First-principles data

F on O's site in amorphous InGaZnO4 (cooled at 270 K/ps), at an O site originally bonded to Ga at 1.83 Å, Zn at 2.02 Å, In at 2.14 Å, In at 2.21 Å
functional: DFT-HSE06
remark: a learned potential made the glass; not checked against measurements; one site in one model
Fermi level, counted upwards from the conduction band minimum, at which the ion takes two electrons and parts into a neutral O vacancy and a distant ion (charge +1): 0.20 eV

F_O in amorphous In-Ga-Zn-O (In:Ga:Zn = 2:3:1), at an O site originally bonded to Ga at 1.94 Å, Ga at 2.06 Å, In at 2.23 Å, In at 2.37 Å
functional: HISS
remark: a learned potential made the glass; not checked against measurements; one site in one model
Fermi level, counted upwards from the conduction band minimum, at which the ion takes two electrons and parts into a neutral O vacancy and a distant ion (charge +1): 0.62 eV

Cl on O's site in amorphous In-Ga-Zn oxide (In:Ga:Zn = 2:1:1), at an O site originally bonded to Zn at 1.94 Å, In at 2.12 Å, In at 2.14 Å, In at 2.19 Å
functional: DD-PBE0
remark: a learned potential made the glass; not checked against measurements; one site in one model; includes a lasting rearrangement of the glass
Fermi level, counted upwards from the conduction band minimum, at which the ion takes two electrons and parts into a neutral O vacancy and a distant ion (charge +1): 0.26 eV

substitutional Cl on the O site in amorphous In-Zn-O (In:Zn = 1:5), at an O site originally bonded to Zn at 2.00 Å, Zn at 2.11 Å, In at 2.15 Å, In at 2.21 Å
functional: DFT-r2SCAN
remark: a learned potential made the glass; not checked against measurements; one site in one model; may include the glass's own relaxation
Fermi level, counted upwards from the conduction band minimum, at which the ion takes two electrons and parts into a neutral O vacancy and a distant ion (charge +1): 0.83 eV

substitutional Cl on the O site in amorphous Ga-Zn-O (Ga:Zn = 5:1), at an O site originally bonded to Ga at 1.81 Å, Ga at 1.92 Å, Zn at 2.02 Å
functional: DD-PBE0
remark: a learned potential made the glass; not checked against measurements; one site in one model
Fermi level, counted upwards from the conduction band minimum, at which the ion takes two electrons and parts into a neutral O vacancy and a distant ion (charge +1): -0.70 eV

Cl_O in amorphous In-Ga-Zn-O (In:Ga:Zn = 5:1:6), mean over sites
functional: HSE06 (relaxed in HSE06)
remark: a learned potential made the glass; not checked against measurements; some of the neutral vacancies are shallow in r2SCAN, and may ionise in a larger cell
Fermi level, counted upwards from the conduction band minimum, at which the ion takes two electrons and parts into a neutral O vacancy and a distant ion (charge +1): 0.58 eV

F on O's site in amorphous In-Ga-Zn oxide (In:Ga:Zn = 1:4:1), at an O site originally bonded to Ga at 1.82 Å, Zn at 1.96 Å, In at 2.08 Å
functional: DFT-r2SCAN
remark: a learned potential made the glass; not checked against measurements; one site in one model
Fermi level, counted upwards from the conduction band minimum, at which the ion takes two electrons and parts into a neutral O vacancy and a distant ion (charge +1): 0.23 eV

F on O's site in amorphous In-Ga oxide (In:Ga = 3:1), at an O site originally bonded to In at 2.13 Å, In at 2.21 Å, In at 2.31 Å, In at 2.64 Å
functional: HSE06 (relaxed in HSE06)
remark: a learned potential made the glass; not checked against measurements; one site in one model
Fermi level, counted upwards from the conduction band minimum, at which the ion takes two electrons and parts into a neutral O vacancy and a distant ion (charge +1): 1.41 eV

Cl on O's site in amorphous In-Ga-Zn oxide (In:Ga:Zn = 3:1:1), at an O site originally bonded to In at 2.06 Å, In at 2.06 Å, In at 2.17 Å
functional: HSE06 (relaxed in HSE06)
remark: a learned potential made the glass; not checked against measurements; one site in one model
Fermi level, counted upwards from the conduction band minimum, at which the ion takes two electrons and parts into a neutral O vacancy and a distant ion (charge +1): 0.39 eV